Task: estimate the DD-PBE0 on r2SCAN geometries result for interstitial Y in a-SiCN:H with 39 at.% H (E<sub>F</sub> at midgap) (remark: not checked against measurements; the glass is a bond-switching model).
Answer: most stable charge state 1 e

Q: What does transition-state theory on optB88-vdW//r2SCAN+rVV10 (no better than guessing on published processes) give for the initial uptake of MoOF4 with no inhibitor on bare Mo(110) vs. methylated a-SiO<sub>2</sub> as a SiOCH model (2.8 nm⁻² Si-CH<sub>3</sub>, 1.4 nm⁻² OH) (precursor pressure of 10 Pa) (remark: r2SCAN+rVV10 missed its lab check on sticking probabilities; first steps on ideal surfaces, not a film's selectivity; one patch of a glass that a learned potential made; the slab may have a lower form; this approach missed its lab check on selectivity; uptake on Mo(110) may be too high)?
A: The log10 of the uptake rate on Mo(110) over that on SiOCH (250 °C) is 4.1, the log10 of the uptake rate on Mo(110) over that on SiOCH (400 °C) is 4.2 and the log10 of the uptake rate on Mo(110) over that on SiOCH (550 °C) is 4.2.

Task: estimate the GGA-PBEsol result for Ni5Al3 [Cmmm] (with the a axis shorter than b) (remark: not checked against measurements).
Answer: ballistic conductance per area (across the (001) plane) 0.662 ×10¹⁵ S/m², ballistic conductance per area (across the (100) plane) 0.657 ×10¹⁵ S/m², ballistic conductance per area (across the (010) plane) 0.469 ×10¹⁵ S/m², ballistic conductance per area (across the (110) plane) 0.585 ×10¹⁵ S/m², ballistic conductance per area (across the (101) plane) 0.648 ×10¹⁵ S/m² and ballistic conductance per area (across the (011) plane) 0.634 ×10¹⁵ S/m²

Task: estimate the r2SCAN+rVV10 with PBEsol's Born charges and ε∞ result for Ruddlesden-Popper Sr2TiO4 ((001) film clamped to the lattice of SrVO3, space group I4/mmm, the ideal Ruddlesden-Popper cell's axes a ≤ b, single domain at 0 K and fixed strain) (remark: this method missed its lab check).
Answer: mean static permittivity 37.6, static permittivity normal to the film 20.9, static permittivity along a 46.0, static permittivity along b 46.0 and static permittivity along c 20.9

Task: estimate the r2SCAN on r2SCAN+rVV10 geometries result for a C atom (bonded to 3 H and C; one of 2 alike) of intact adsorbed 3-hexyne on (110) surface of molybdenum with a 2×1 superstructure of oxygen in threefold hollows at half-monolayer coverage (surface coverage 0.89 nm⁻²) (remark: a bond of the surface opens).
Answer: Bader charge of C (ground state) 0.01 e, Bader charge of C (with the core hole, counting its charge) -1.08 e, adsorbate's gain of Bader electrons with the core hole (which overstates the charge transfer) 0.47 and range of the initial-state C 1s shifts over the like atoms (highest less lowest) 0.09 eV

Q: What does RPBE + a Boltzmann size-effect model give for CsCl-type ruthenium monoaluminide (no grain boundaries, completely diffuse surface scattering, orientation average) (remark: not checked against measurements; its bulk resistivity comes from a calculation that missed its lab check)?
A: The thin-film resistivity at 295 K (5 nm thick) is 13.0 μΩ cm, the thin-film resistivity at 295 K (10 nm thick) is 10.1 μΩ cm, the thin-film resistivity at 295 K (20 nm thick) is 8.61 μΩ cm and the thin-film resistivity at 295 K (50 nm thick) is 7.75 μΩ cm.

Q: What does GGA-PBEsol give for Hf<sub>2</sub>Be<sub>17</sub> [R-3m] (crystal structure from r2SCAN)?
A: The ballistic conductance per area (across the (0001) plane) is 0.404 ×10¹⁵ S/m², the ballistic conductance per area (across the (10-10) plane) is 0.412 ×10¹⁵ S/m², the ballistic conductance per area (across the (11-20) plane) is 0.403 ×10¹⁵ S/m² and the ballistic conductance per area (across the (10-11) plane) is 0.412 ×10¹⁵ S/m².

Task: estimate the HSE06 result for an O vacancy near the interface of SiO<sub>2</sub> on Si<sub>3</sub>N<sub>4</sub> (4.1 Å from interface 2 in a-SiO<sub>2</sub>, coordinated by 2 Si) (remark: one site in one model; not converged with the cell's size; this method missed its lab check).
Answer: transition level above valence band of amorphous SiO2 (+1/-1) 4.28 eV and transition level below conduction band of amorphous SiO2 (+1/-1) 3.19 eV

Q: What does binary-encounter-Bethe (BEB) theory on Hartree-Fock orbitals with an ωB97M-V threshold give for gaseous GeMe3(OtBu) (name: (tert-butoxy)trimethylgermane) (remark: not checked against measurements)?
A: The peak total electron-impact ionization cross section is 23.8 Å² and the electron energy at the peak of the ionization cross section is 76 eV.

Task: estimate the LAK on r2SCAN geometries result for a Zn atom (neighbours O at 1.92, 1.95, 1.99 and 2.12 Å; nearest metal Ga at 2.87 Å; 2.28 Å from the defect) at an O vacancy holding one H (charge 0; as H on metal; the missing O was bonded to 4 Zn; nearest metals Zn at 1.5 Å, Zn at 2.3 Å, Zn at 2.9 Å, Zn at 3.1 Å and Zn at 3.2 Å) in amorphous In-Ga-Zn-O (In:Ga:Zn = 1:1:4) (remark: a learned potential made the glass; it may ionize in a larger cell; this form is never the stable one in HSE06).
Answer: net s spin on the atom (in its PAW sphere) 0.002 electrons, net p spin on the atom (in its PAW sphere) 0.003 electrons and net d spin on the atom (in its PAW sphere) 0.008 electrons

Task: estimate the r²SCAN result for an In atom (neighbours O at 2.05, 2.06, 2.11, 2.18 and 2.49 Å; nearest metal Ga at 3.01 Å; 4.38 Å from the defect) at an O vacancy (charge +1; the missing O was bonded to 2 In and 1 Ga; nearest metals In at 2.0 Å, In at 2.2 Å, Ga at 2.8 Å, Zn at 3.8 Å and Zn at 4.0 Å) in reduced-density amorphous InGaZnO<sub>4</sub> (ρ = 5.53 g cm⁻³) (remark: not checked against measurements; a learned potential made the glass; this method's Ga and In couplings were 30 to 70% too small in two measured radicals; the isotropic part lacks core polarization; this form is never the stable one in HSE06).
Answer: isotropic ¹¹⁵In hyperfine coupling 96.1 MHz, principal ¹¹⁵In hyperfine value (smallest in size) 94.3 MHz, principal ¹¹⁵In hyperfine value (middle in size) 95.7 MHz and principal ¹¹⁵In hyperfine value (largest in size) 98.4 MHz

Task: estimate the r2SCAN + dilute-defect thermodynamics result for titanium disilicide [Fddd] (off-stoichiometric, +0.2 at.% Si, cell setting with c > b > a) (remark: this method missed its lab check on diffusion in compounds).
Answer: effective activation energy at 300 °C of diffusion by the Si vacancy, formation plus migration (along b) 3.94 eV, effective activation energy at 300 °C of diffusion by the Ti vacancy, formation plus migration (along b) 4.30 eV, effective activation energy at 300 °C of diffusion by the Si interstitial, formation plus migration (along b) 1.66 eV and effective activation energy at 300 °C of diffusion by the Ti interstitial, formation plus migration (along b) 7.03 eV